## the gas-phase reaction Cu(acac)(vtms) → Cu(acac) + SiMe3(vinyl), acac: acetylacetonato, vtms: vinyltrimethylsilane
a collision-limit estimate on r²SCAN-D4//PBE0-D3(BJ) results
remark: not checked against measurements
log10 of an upper bound on the high-pressure rate constant in s⁻¹ at 200 °C: -3.6
log10 of an upper bound on the high-pressure rate constant in s⁻¹ at 300 °C: 0.5
log10 of an upper bound on the high-pressure rate constant in s⁻¹ at 400 °C: 3.3

## hydroxylated (0001) surface of α-Al2O3 with a bridging OH density of 15.3 nm⁻², reaction O-H* + Zr(NEtMe)4 → O-Zr(NEtMe)3* + HNEtMe (first ligand exchange), 1.37 nm² cell
RPBE//r²SCAN+rVV10 results
remark: not checked against measurements; includes a rearrangement after desorption; other bonds change too
energy of desorption of the gaseous product: -1.77 eV

## amorphous In-Ga-Zn oxide (In:Ga:Zn = 2:3:1), O atom (bonded to 3 Ga; 2.86 Å from the defect) at interstitial H (charge -1; as a hydroxyl; nearest metals Zn at 2.5 Å, Ga at 2.6 Å, In at 2.8 Å, In at 2.9 Å and In at 3.0 Å)
DFT (r2SCAN) results
remark: not checked against measurements; a learned potential made the glass; metals trap two of the electrons, and in HSE06 such forms are almost never as stable as charge +1; includes a lasting rearrangement of the glass; without the cell's charged background, about 0.2 eV higher per unit of positive charge; with the core hole its sign may differ
initial-state O 1s core-level binding energy shift relative to the O average in the defect-free film: -0.11 eV
O 1s BE shift (initial state only, same atom, defective minus pristine): 0.17 eV

## gaseous POBr2, name: dibromooxophosphorus
ωB97M-V//ωB97X-D3(BJ) results
ΔE for cation relaxation from the neutral equilibrium structure: -1.10 eV
energy change of the anion on relaxation from the neutral geometry: -0.91 eV